formula; space group; theory; formation energy [eV per atom]
hexagonal molybdenum nitride (Mo2N3); #193; r2SCAN; -0.44